Computed values

At the r2SCAN+D3(BJ) level, SbOBr₃ [C2/m] shows an E_f of -0.84 eV/atom.

At the SevenNet-l3i5 (machine-learned potential) level, Ti₃Se₅Te [R3] (remark: doubtful: it includes the strain energy of another functional's geometry) shows an E_f of -1.06 eV/atom.

At the SCAN+rVV10 level, BaAsO₃ [Fm3̄m] (remark: doubtful: it includes the strain energy of another functional's geometry) shows an E_f of -2.17 eV/atom.

At the RPA@r2SCAN level, AgBiTe₂ [R3̄m] (started as P-3m1) (remark: doubtful: it includes the strain energy of another functional's geometry) shows an E_f of -0.15 eV/atom.

At the r²SCAN level, NbPd₃Zn₂ [P4/mmm] shows an E_f of -0.51 eV/atom.

At the PBEsol level, W₂P₃ [C2/m] shows an E_f of -0.45 eV/atom.

At the r2SCAN+rVV10 level, Pt8Ge [I4/mmm] (remark: doubtful: it includes the strain energy of another functional's geometry) shows an E_f of -0.10 eV/atom.

At the MS0 level, Cs₄CdSc₂Cl₁₂ [R3̄m] shows an E_f of -2.13 eV/atom.